First-principles data

Calculations on yttrium at the barium position (site 2 of 2) in tetragonal barium hafnium tin oxide (Ba$_{3}$Hf$_{2}$SnO$_{9}$) (No. 123) (site fraction 1/6) with MACE-MPA-0 (machine-learned potential) yield a substitution energy E$_{sub}$ of -0.2 eV.

Calculations on a neutral missing nitrogen atom in hexagonal zirconium mononitride (No. 194) (36-atom simulation cell, +0.8% equibiaxial strain parallel to (0001)) with LAK yield a DOS within ~0.4 eV of E$_{F}$ of 0.263 states/eV per atom.

Calculations on a neutral missing titanium atom in rhombohedral BTO (35-atom simulation cell) with PBEsol yield a maximum spin magnetic moment on a single atom of 0.204 μB.

Calculations on the (110) surface of KF (Fm-3m) (3.8 Å film) with HSE06@PBE yield an ionization energy of 7.6 eV. In the lab, KF (Fm-3m) shows an ionisation energy of 10.44 eV (photoelectric threshold).

With LDA, we obtain for the (100) surface of tetragonal zirconium dioxide (d$_{slab}$ = 9.1 Å) an ionization energy of 5.4 eV.

Calculations on a sheet of ZrSSe (P3m1) (2 layers) with PBE+D3(BJ) yield a mean nearest-neighbor separation of 2.601 Å, a thickness between the outermost atoms of 8.960 Å and a mean interlayer d-spacing of 5.908 Å.

With AM05, we obtain for a (10-10) film of intermetallic Fe$_{2}$Ni (thickness ≈ 10 Å, indexed as {211} in the underlying cubic cell, Mn substituted for the outermost Fe) a calculated energy band gap of 0.0 eV.

Calculations on a neutral missing gallium atom (site 4 of 4) in monoclinic Ga4 In2 P1 Sb5 (No. 6) (supercell size: 24 atoms, reference: pure elements) with PBE yield an E$_{form}$ of 2.3 eV.

With r2SCAN, we obtain for the (110) surface of zinc-blende AlP (F-43m) (5.8 Å film) a CBM depth below vacuum of 5.0 eV.

Calculations on antimony at the germanium position (next to 4 Si) in tetragonal Ge2 Si1 (No. 119) (dopant: Sb, 12.5%) with r2SCAN yield a length of lattice vector a of 4.014 Å, a unit-cell parameter c of 16.99 Å, a ⟨d$_{NN}$⟩ (dopant site, 4-fold coordination) of 2.606 Å and a change in average atomic volume of 4.720 %.

With LDA, we obtain for the (010) surface of Zn4S2SeTe (Cm) (6.1 Å film) (remark: doubtful: it includes the strain energy of another functional's geometry) a surface formation energy of 0.5 J/m^2.

With r2SCAN, we obtain for the (10-10) surface of trigonal lithium hexafluorostannate (No. 162) (d$_{slab}$ = 8.7 Å) a CBM depth below vacuum of 2.8 eV.

Calculations on a neutral missing ruthenium atom in rhombohedral ruthenium palladium silicide (RuPdSi$_{4}$) (No. 166) (24-atom simulation cell) with r2SCAN (remark: doubtful) yield a DOS within ~0.4 eV of E$_{F}$ of 0.326 states/eV per atom.

Calculations on the (110) surface of cubic indium(III) nitride (d$_{slab}$ = 14.3 Å) with HSE06 yield a calculated E$_{g}$^dir of 0.861 eV. When bulk InN (zincblende, F-43m) is measured, the band gap is 0.61 eV (direct).

With AM05, we obtain for a neutral missing lithium atom (next to 1 As, 4 Li and 3 Sb) in rhombohedral As1 Li6 Sb1 (No. 166) (32-atom simulation cell) (remark: doubtful) a cell spin magnetic moment of 0.000 μB and a maximum spin magnetic moment on a single atom of 0.000 μB.

Calculations on the (11-20) surface of hexagonal tantalum molybdenum carbide (TaMoC$_{2}$) (No. 187) (d$_{slab}$ = 4.4 Å) with MACE-MPA-0 (machine-learned potential) yield a surface formation energy of 2.9 J/m^2.